Compound, Symmetry, Method, Remark, Result
LiGaB2O5, Pna21, G0W0 with the Bethe-Salpeter equation (from r2SCAN), -, computed G0W0+BSE optical gap 7.28 eV; energy of the lowest-lying direct excitonic state at the G₀W₀+BSE level 7.31 eV; computed E_b of the optical-gap exciton 0.99 eV
monazite-type calcium sulphate, -, G0W0 with the Bethe-Salpeter equation (from r2SCAN), -, computed G0W0+BSE optical gap 8.87 eV; energy of the lowest-lying direct excitonic state at the G₀W₀+BSE level 8.87 eV; computed E_b of the optical-gap exciton 0.89 eV
BBa2NaO4, No. 15, G0W0 with the Bethe-Salpeter equation (from r2SCAN), -, computed G0W0+BSE optical gap 4.27 eV; energy of the lowest-lying direct excitonic state at the G₀W₀+BSE level 4.35 eV; computed E_b of the optical-gap exciton 0.61 eV
KNa2P, No. 225, G0W0 with the Wannier-Mott model (from r2SCAN), with the Wannier-Mott model standing in for that equation, computed G0W0+BSE optical gap 2.28 eV